## OH adsorbed on Rh(211) precovered with 9.4 CO per nm², 1.07 nm² cell
rev-vdW-DF2 results
shortest adsorbate-to-substrate O–Rh bond distance: 2.04 Å
d_O–H of the adsorbed species: 0.98 Å